Calculated properties

r2SCAN+rVV10 predicts that the band of the Si-O stretch of OH bonded to Si (mixed with the motion of the slab's own bonds; the higher in wavenumber of 2 such; 2 modes per cell) at the reacting site after the step O-SiMe3* + ZrCl4 → O-ZrCl3* + SiMe3Cl (earlier: SiMe3(NMe2) binds at O-H and loses NMe2 as HNMe2) on α-cristobalite SiO2(101) with a single-silanol density of 4.9 nm⁻² (1.6 nm² cell) (remark: such values missed their lab check in r2SCAN+rVV10; the product may have lower forms) has an intensity-weighted harmonic frequency ΣI_iω_i/ΣI_i of 983 cm^-1 and a harmonic freq. (deuterated, H → D) of 960 cm^-1.